TiN (space group Fm-3m), cleavage through a sheet of Si on Ti sites in the (100) plane, 2.79 Si per nm² or 1 per 4 primitive cells of the plane, neutral cell, cut between atomic planes 2.12 Å apart, with Ti and N outermost on both sides, with Si in the crystal before cleaving / r2SCAN meta-GGA / Bader charge of Si: 2.99 e / shortest Si-N distance: 1.922 Å / expansion normal to the sheet: -0.03 Å
fluorinated wurtzite ZnO(0001), with 5.6 bridging F per nm², Si atom (in C3H9Si; bonded to 3 C, and to F of the surface) of reacted SiMe3Cl (split into C3H9FSi (with F from the slab, with no bond to the surface) and Cl (on Zn)), adsorbate coverage of 0.92 per nm² / r2SCAN on r2SCAN+rVV10 geometries (remark: the slab has an unscreened polarization field; other products may be lower) / Bader charge of Si (ground state): 2.90 e / Bader charge of Si (with the core hole, counting its charge): 2.12 e / adsorbate's gain of Bader electrons with the core hole (which overstates the charge transfer): 0.20
bare Mo(110), Si atom (bonded to 3 O and C) of intact adsorbed SiPh(OMe)3, coverage 0.65 per nm² / r2SCAN on r2SCAN+rVV10 geometries / Bader charge of Si (ground state): 3.07 e / Bader charge of Si (with the core hole, counting its charge): 2.83 e / adsorbate's gain of Bader electrons with the core hole (which overstates the charge transfer): 0.69
bare (001) surface of C54-TiSi2, surface Si atom (bonded to 2 Si and 3 Ti, and to O of the adsorbate; level with the adsorbate-free surface's top heavy atom) beside intact adsorbed HCHO, adsorbate coverage of 0.64 per nm² / r2SCAN on r2SCAN+rVV10 geometries (remark: the thin slab distorts; the surface is metastable, as it has a lower form) / Bader charge of Si (ground state): 0.18 e / Bader charge of Si (with the core hole, counting its charge): -0.37 e